Computed values

Formula  Symmetry  System  Theory  Remark  Mean electron effective mass [electron masses]
Pb3ZrTi2O9  Pm  +1.6% uniaxial strain parallel to [001]  PBEsol  doubtful  0.97
Zr3Si5C8  P3m1  -  PBEsol  -  0.85
BaLuCuS2Se  Cmcm  lattice fixed to that of BaLaCuS2Se  PBEsol  -  0.58
Ca2AuO2I  R-3m  -  MGGAC  -  0.57
Cs2PbF2I4  I4/mmm  -  LDA  -  0.45
He  Fm-3m  at 4.5 GPa  HSE06+D3  -  0.83
TlAlPo2  I4/mcm  -  LDA  doubtful: the gap is so narrow that the bands may be inverted  0.27
MgBeZn4S6  Cm  +2% [100] uniaxial strain, lateral dimensions fixed  r2SCAN  -  0.24
Zr3Pt4Sb4  I-42m  -  HISS  -  1.16
ordered Mg0.5Cd0.5H2F4  F222  -  r2SCAN  -  0.57
InGaS3  P6_1  -1.5% uniaxial strain parallel to [0001]  PBEsol  -  0.21
CuNCO  Cmcm  -  optB86b-vdW+U  -  0.60